DFT results

## gallium zinc oxide (amorphous, 1 Ga per 5 Zn), Zn atom (neighbours O at 1.92, 1.92 and 1.94 Å; H at 1.80 Å; nearest metal Ga at 2.80 Å; 1.8 Å from the defect) at an O vacancy holding one H (charge 0; as H on metal; the missing O was bonded to 1 Ga and 2 Zn; nearest metals Ga at 1.6 Å, Zn at 1.9 Å, Zn at 1.9 Å, Zn at 2.9 Å and Ga at 3.2 Å)
LAK on r²SCAN geometries results
remark: a learned potential made the glass; it may ionize in a larger cell; this form is never the stable one in HSE06
spin-up minus spin-down s-electron count in the atomic PAW sphere: 0.010 electrons
spin-up minus spin-down p occupancy of the atom's PAW sphere: 0.020 electrons
d-orbital spin population in the atom's PAW sphere: 0.009 electrons

## a-InGaZnO (In:Ga:Zn = 1:4:1), O atom (neighbours Ga at 1.86 Å (which has 3 O), Zn at 2.00 Å (4 O), Zn at 2.05 Å (5 O), In at 2.13 Å (5 O); 3.58 Å from the defect) at an O vacancy holding one H (charge 0; as H on metal; the missing O was bonded to 1 In and 2 Ga; nearest metals Ga at 1.7 Å, Ga at 1.9 Å, In at 2.4 Å, Ga at 3.4 Å and Zn at 3.5 Å)
LAK on r²SCAN geometries results
remark: a learned potential made the glass; it may ionize in a larger cell; this form is never the stable one in HSE06
spin-up minus spin-down s-electron count in the atomic PAW sphere: 0.008 electrons
spin-up minus spin-down p occupancy of the atom's PAW sphere: 0.048 electrons

## amorphous form of InGaZnO4, In atom (neighbours O at 2.08, 2.10, 2.23, 2.26 and 2.28 Å; nearest metal Zn at 3.03 Å; 6.22 Å from the defect) at an O vacancy holding one H (charge 0; as H on metal; the missing O was bonded to 1 Ga and 2 Zn; nearest metals Ga at 1.9 Å, Zn at 1.9 Å, Zn at 2.2 Å, Zn at 3.4 Å and Ga at 3.8 Å)
r²SCAN results
remark: a learned potential made the glass; it may ionize in a larger cell; this form is never the stable one in HSE06
spin-up minus spin-down s-electron count in the atomic PAW sphere: 0.003 electrons
spin-up minus spin-down p occupancy of the atom's PAW sphere: 0.000 electrons
d-orbital spin population in the atom's PAW sphere: 0.000 electrons

## a-InGaZnO (In:Ga:Zn = 4:1:1), In atom (neighbours O at 2.02, 2.04, 2.08 and 2.12 Å; nearest metal In at 3.31 Å; 2.71 Å from the defect) at an O vacancy (charge +1; the missing O was bonded to 2 In, 1 Ga and 1 Zn; nearest metals Zn at 1.9 Å, Ga at 2.0 Å, In at 2.5 Å, In at 2.7 Å and Ga at 3.2 Å)
HSE06 on r²SCAN geometries results
remark: a learned potential made the glass; the structure isn't a minimum in HSE06; this form is never the stable one in HSE06
spin-up minus spin-down s-electron count in the atomic PAW sphere: -0.001 electrons
spin-up minus spin-down p occupancy of the atom's PAW sphere: -0.001 electrons
d-orbital spin population in the atom's PAW sphere: 0.000 electrons

## a-InGaZnO (In:Ga:Zn = 1:3:6), Zn atom (neighbours O at 1.95, 1.97, 2.00 and 2.12 Å; nearest metal Zn at 2.82 Å; 4.72 Å from the defect) at an O vacancy holding one H (charge 0; as H on metal; the missing O was bonded to 1 In, 2 Ga and 1 Zn; nearest metals Zn at 1.7 Å, Ga at 1.9 Å, Ga at 2.3 Å, In at 2.7 Å and Ga at 3.2 Å)
LAK on r²SCAN geometries results
remark: a learned potential made the glass; it may ionize in a larger cell; this form is never the stable one in HSE06
spin-up minus spin-down s-electron count in the atomic PAW sphere: 0.007 electrons
spin-up minus spin-down p occupancy of the atom's PAW sphere: 0.012 electrons
d-orbital spin population in the atom's PAW sphere: 0.015 electrons

## indium zinc oxide (amorphous, 1 In per 2 Zn), Zn atom (neighbours O at 1.93, 1.96 and 2.00 Å; nearest metal Zn at 2.86 Å; 1.95 Å from the defect) at an O vacancy with one H 3.9 Å away (charge 0; as H on metal; the missing O was bonded to 1 In and 3 Zn; the metals nearest to the vacant site are In at 1.9 Å, Zn at 1.9 Å, In at 2.4 Å, In at 2.6 Å and Zn at 3.2 Å)
LAK on r²SCAN geometries results
remark: a learned potential made the glass; it may ionize in a larger cell; this form is never the stable one in HSE06
spin-up minus spin-down s-electron count in the atomic PAW sphere: 0.049 electrons
spin-up minus spin-down p occupancy of the atom's PAW sphere: 0.046 electrons
d-orbital spin population in the atom's PAW sphere: 0.000 electrons

## a-InGaZnO (In:Ga:Zn = 3:2:1), H atom (neighbours Zn at 1.74 Å (which has 4 O), In at 1.94 Å (4 O); nearest O at 2.72 and 2.81 Å) at an O vacancy holding one H (charge 0; as H on metal; the missing O was bonded to 2 In, 1 Ga and 1 Zn; nearest metals Zn at 1.9 Å, Ga at 2.0 Å, In at 2.5 Å, In at 3.0 Å and In at 3.6 Å)
HSE06 on r²SCAN geometries results
remark: a learned potential made the glass; it may ionize in a larger cell; this form is never the stable one in HSE06
spin-up minus spin-down s-electron count in the atomic PAW sphere: 0.020 electrons

## gallium zinc oxide (amorphous, 5 Ga per 1 Zn), Ga atom (neighbours O at 1.82, 1.82, 1.88 and 1.88 Å; nearest metal Ga at 3.03 Å; 3.62 Å from the defect) at an O vacancy holding two H (charge +1; as two H on metals; the missing O was bonded to 2 Ga and 1 Zn; nearest metals Ga at 1.8 Å, Ga at 2.2 Å, Zn at 2.3 Å, Ga at 2.9 Å and Ga at 3.2 Å)
HSE06 on r²SCAN geometries results
remark: a learned potential made the glass; the structure isn't a minimum in HSE06; this form is never the stable one in HSE06
spin-up minus spin-down s-electron count in the atomic PAW sphere: 0.000 electrons
spin-up minus spin-down p occupancy of the atom's PAW sphere: 0.000 electrons
d-orbital spin population in the atom's PAW sphere: 0.000 electrons

## gallium zinc oxide (amorphous, 2 Ga per 1 Zn), O atom (neighbours Ga at 1.81 Å (which has 4 O), Zn at 1.88 Å (4 O), Ga at 1.88 Å (3 O); 2.51 Å from the defect) at an O vacancy with one H 3.0 Å away (charge 0; as H on metal; the missing O was bonded to 2 Ga and 2 Zn; the metals nearest to the vacant site are Ga at 1.9 Å, Zn at 2.1 Å, Ga at 2.1 Å, Zn at 3.2 Å and Ga at 3.2 Å)
LAK on r²SCAN geometries results
remark: a learned potential made the glass; this form is never the stable one in HSE06
spin-up minus spin-down s-electron count in the atomic PAW sphere: 0.003 electrons
spin-up minus spin-down p occupancy of the atom's PAW sphere: 0.035 electrons

## amorphous In-Ga-Zn oxide (In:Ga:Zn = 2:1:2), O atom (neighbours In at 2.05 Å (which has 5 O), In at 2.07 Å (3 O), In at 2.19 Å (5 O); 2.92 Å from the defect) at an O vacancy with one H 3.3 Å away (charge 0; as H on metal; the missing O was bonded to 1 In, 1 Ga and 1 Zn; the metals nearest to the vacant site are In at 1.7 Å, Zn at 2.1 Å, In at 2.2 Å, Ga at 3.4 Å and In at 3.5 Å)
r²SCAN results
remark: a learned potential made the glass; this form is never the stable one in HSE06
spin-up minus spin-down s-electron count in the atomic PAW sphere: 0.004 electrons
spin-up minus spin-down p occupancy of the atom's PAW sphere: 0.081 electrons

## a-InGaZnO (In:Ga:Zn = 1:2:1), H atom (neighbours Zn at 1.68 Å (which has 4 O), In at 2.02 Å (4 O); nearest O at 2.69 and 2.78 Å) at an O vacancy holding one H (charge 0; as H on metal; the missing O was bonded to 1 In, 1 Ga and 1 Zn; nearest metals Ga at 1.8 Å, Zn at 2.2 Å, In at 2.5 Å, Zn at 3.2 Å and Ga at 3.2 Å)
LAK on r²SCAN geometries results
remark: a learned potential made the glass; this form is never the stable one in HSE06
spin-up minus spin-down s-electron count in the atomic PAW sphere: 0.011 electrons

## amorphous In-Ga oxide (In:Ga = 1:2), In atom (neighbours O at 2.03, 2.19, 2.32, 2.34 and 2.37 Å; nearest metal Ga at 3.19 Å; 1.83 Å from the defect) at an O vacancy (charge +1; the missing O was bonded to 1 In and 2 Ga; nearest metals Ga at 1.6 Å, In at 1.8 Å, Ga at 2.6 Å, Ga at 3.3 Å and In at 3.4 Å)
r²SCAN results
remark: a learned potential made the glass; this form is never the stable one in HSE06
spin-up minus spin-down s-electron count in the atomic PAW sphere: 0.039 electrons
spin-up minus spin-down p occupancy of the atom's PAW sphere: 0.046 electrons
d-orbital spin population in the atom's PAW sphere: 0.011 electrons

## indium gallium oxide (amorphous, 1 In per 5 Ga), In atom (neighbours O at 2.16, 2.17, 2.22 and 2.23 Å; nearest metal Ga at 3.14 Å; 4.79 Å from the defect) with the most spin in its sphere at an O vacancy holding one H (charge 0; as H on metal; the missing O was bonded to 1 In and 2 Ga; nearest metals Ga at 1.9 Å, In at 2.2 Å, Ga at 2.3 Å, Ga at 3.1 Å and Ga at 3.5 Å)
HSE06 on r²SCAN geometries results
remark: a learned potential made the glass; this form is never the stable one in HSE06
spin-up minus spin-down s-electron count in the atomic PAW sphere: 0.137 electrons
spin-up minus spin-down p occupancy of the atom's PAW sphere: 0.072 electrons
d-orbital spin population in the atom's PAW sphere: 0.009 electrons

## a-InGaZnO (In:Ga:Zn = 2:3:1), In atom (neighbours O at 2.05, 2.10, 2.14, 2.40 and 2.49 Å; nearest metal Ga at 3.15 Å; 2.13 Å from the defect) at an O vacancy holding one H (charge 0; as H on metal; the missing O was bonded to 2 In and 2 Ga; nearest metals Ga at 2.0 Å, In at 2.1 Å, Ga at 2.2 Å, In at 2.2 Å and Zn at 3.4 Å)
r²SCAN results
remark: a learned potential made the glass; it may ionize in a larger cell; this form is never the stable one in HSE06
spin-up minus spin-down s-electron count in the atomic PAW sphere: 0.024 electrons
spin-up minus spin-down p occupancy of the atom's PAW sphere: 0.008 electrons
d-orbital spin population in the atom's PAW sphere: 0.003 electrons

## amorphous Ga-Zn oxide (Ga:Zn = 1:2), O atom (neighbours Ga at 1.83 Å (which has 4 O), Zn at 1.93 Å (3 O), Zn at 2.05 Å (4 O); 3.37 Å from the defect) at an O vacancy with one H 2.9 Å away (charge 0; as H on metal; the missing O was bonded to 1 Ga and 3 Zn; the metals nearest to the vacant site are Zn at 1.7 Å, Zn at 1.9 Å, Ga at 3.4 Å, Zn at 3.4 Å and Ga at 3.6 Å)
r²SCAN results
remark: a learned potential made the glass; this form is never the stable one in HSE06
spin-up minus spin-down s-electron count in the atomic PAW sphere: 0.004 electrons
spin-up minus spin-down p occupancy of the atom's PAW sphere: 0.029 electrons

## a-InGaZnO (In:Ga:Zn = 4:2:3), H atom (neighbours In at 1.89 Å (which has 4 O), In at 1.91 Å (4 O); nearest O at 2.78 and 2.85 Å) at an O vacancy holding one H (charge 0; as H on metal; the missing O was bonded to 3 In; nearest metals In at 2.1 Å, In at 2.2 Å, In at 2.3 Å, Ga at 3.0 Å and Zn at 3.4 Å)
HSE06 on r²SCAN geometries results
remark: a learned potential made the glass; it may ionize in a larger cell; this form is never the stable one in HSE06
spin-up minus spin-down s-electron count in the atomic PAW sphere: 0.005 electrons

## gallium zinc oxide (amorphous, 1 Ga per 1 Zn), O atom (neighbours Ga at 1.84 Å (which has 3 O), Ga at 1.84 Å (4 O), Zn at 2.03 Å (4 O); 3.35 Å from the defect) at an O vacancy holding one H (charge 0; as H on metal; the missing O was bonded to 3 Ga; nearest metals Ga at 1.6 Å, Ga at 2.0 Å, Ga at 2.1 Å, Zn at 3.2 Å and Zn at 3.3 Å)
LAK on r²SCAN geometries results
remark: a learned potential made the glass; it may ionize in a larger cell; this form is never the stable one in HSE06
spin-up minus spin-down s-electron count in the atomic PAW sphere: 0.008 electrons
spin-up minus spin-down p occupancy of the atom's PAW sphere: 0.060 electrons